ZnAl3GeN5 (space group P1) was studied in r2SCAN meta-GGA, where its elastic shear modulus equals 119 GPa and its E-modulus equals 297 GPa. LiGeSi<sub>2</sub>As<sub>3</sub> (space group C2/m, No. 12) was studied in r2SCAN+rVV10, where its elastic shear modulus equals 17 GPa and its E-modulus equals 43 GPa. Within r2SCAN meta-GGA, ZrTa<sub>2</sub>C<sub>3</sub> (space group Immm, No. 71) is found to have an elastic shear modulus of 215 GPa and an E-modulus of 522 GPa. BaNiO3 (barium nickelate) (space group #166) was studied in r2SCAN+U, where its elastic shear modulus equals 48 GPa and its E-modulus equals 124 GPa. NaScSn (space group P4/nmm, No. 129) was studied in r2SCAN meta-GGA, where its elastic shear modulus equals 11 GPa and its E-modulus equals 29 GPa. Within r2SCAN meta-GGA, GdCuGe<sub>24</sub>Si<sub>32</sub>P<sub>5</sub>H (space group P1, No. 1) is found to have an elastic shear modulus of 57 GPa and an E-modulus of 138 GPa. Sr<sub>4</sub>Cd<sub>2</sub>As<sub>2</sub>Se<sub>3</sub> (space group P6<sub>3</sub>/mmc, No. 194) was studied in r2SCAN+rVV10, where its elastic shear modulus equals 31 GPa and its E-modulus equals 77 GPa. Within r2SCAN+rVV10, Ac<sub>3</sub>Ge<sub>2</sub>C<sub>12</sub> (space group P-3m1, No. 164) is found to have an elastic shear modulus of 56 GPa and an E-modulus of 144 GPa. Within r2SCAN meta-GGA, L12 Cu<sub>3</sub>Au is found to have an elastic shear modulus of 53 GPa and an E-modulus of 142 GPa. As measured, Cu3Au (fcc, Fm-3m) has a Young's modulus of 114.74 GPa (polycrystal). MgHf<sub>3</sub>C<sub>2</sub> (space group P6<sub>3</sub>/mmc, No. 194) was studied in r2SCAN meta-GGA, where its elastic shear modulus equals 78 GPa and its E-modulus equals 193 GPa. SmPaO<sub>4</sub> (space group R-3m, No. 166) was studied in r2SCAN meta-GGA, where its elastic shear modulus equals 92 GPa and its E-modulus equals 238 GPa. MgZn<sub>2</sub>Ge<sub>6</sub>As<sub>8</sub> (space group P4<sub>3</sub>32, No. 212) was studied in r2SCAN meta-GGA, where its elastic shear modulus equals 32 GPa and its E-modulus equals 80 GPa. Within r2SCAN meta-GGA, Hf<sub>3</sub>ZrO<sub>6</sub> (space group Cmm2, No. 35) is found to have an elastic shear modulus of 133 GPa and an E-modulus of 340 GPa. Within DFT (PBEsol), Pu<sub>4</sub>Tc<sub>7</sub>Ge<sub>6</sub> (space group Im-3m, No. 229) is found to have an elastic shear modulus of 87 GPa and an E-modulus of 224 GPa. Within r2SCAN meta-GGA, Ti<sub>3</sub>MoN<sub>4</sub> (space group Pm-3m, No. 221) is found to have an elastic shear modulus of 167 GPa and an E-modulus of 425 GPa. Within r2SCAN+rVV10, wurtzite MgSe (space group P63mc) is found to have an elastic shear modulus of 17 GPa and an E-modulus of 45 GPa. WGe (space group P4/nmm) was studied in r2SCAN meta-GGA, where its elastic shear modulus equals 151 GPa and its E-modulus equals 366 GPa. CeZr<sub>6</sub>Sn<sub>16</sub>TcO<sub>48</sub> (space group P3, No. 143) was studied in r2SCAN meta-GGA, where its elastic shear modulus equals 95 GPa and its E-modulus equals 245 GPa. Within r2SCAN meta-GGA, La<sub>10</sub>Os<sub>7</sub>Ir<sub>3</sub>Si<sub>10</sub> (space group P-4m2, No. 115) is found to have an elastic shear modulus of 47 GPa and an E-modulus of 117 GPa. Within r2SCAN meta-GGA, VWMn<sub>2</sub>Fe<sub>2</sub>AlSi (space group P-4m2, No. 115) is found to have an elastic shear modulus of 164 GPa and an E-modulus of 409 GPa. Within r2SCAN+rVV10, Rb2Co3Ni6In6Sn5 (space group R-3m) is found to have an elastic shear modulus of 32 GPa and an E-modulus of 79 GPa. Within r2SCAN meta-GGA, Y<sub>3</sub>PdAu (space group R3, No. 146) is found to have an elastic shear modulus of 11 GPa and an E-modulus of 31 GPa. Within r2SCAN meta-GGA, Sc<sub>4</sub>Ti<sub>3</sub>WN<sub>8</sub> (space group R-3m, No. 166) is found to have an elastic shear modulus of 184 GPa and an E-modulus of 449 GPa. Within r2SCAN meta-GGA, CeCmO<sub>4</sub> (space group P4/mmm, No. 123) is found to have an elastic shear modulus of 68 GPa and an E-modulus of 181 GPa. Within DFT (PBEsol), Cu<sub>9</sub>Al (space group Pbcm, No. 57) is found to have an elastic shear modulus of 54 GPa and an E-modulus of 145 GPa. Ag8In7CmTe12Se4 (space group P1) was studied in r2SCAN+rVV10, where its elastic shear modulus equals 10 GPa and its E-modulus equals 29 GPa. Within r2SCAN+rVV10, BiAsO3 (space group P21/c) is found to have an elastic shear modulus of 29 GPa and an E-modulus of 70 GPa. Nb4Al4Si7C14 (space group P3m1) was studied in r2SCAN meta-GGA, where its elastic shear modulus equals 178 GPa and its E-modulus equals 424 GPa. V<sub>4</sub>SiSb<sub>2</sub> (space group I4/mcm, No. 140) was studied in DFT (PBEsol), where its elastic shear modulus equals 86 GPa and its E-modulus equals 212 GPa. Ge<sub>2</sub>NbMo<sub>2</sub>Te<sub>5</sub> (space group I-42m, No. 121) was studied in r2SCAN+rVV10, where its elastic shear modulus equals 81 GPa and its E-modulus equals 196 GPa. Eu4MgC3P2 (space group C2) was studied in r2SCAN meta-GGA, where its elastic shear modulus equals 30 GPa and its E-modulus equals 78 GPa. InAlO<sub>3</sub> (space group Pnma, No. 62) was studied in r2SCAN meta-GGA, where its elastic shear modulus equals 74 GPa and its E-modulus equals 192 GPa.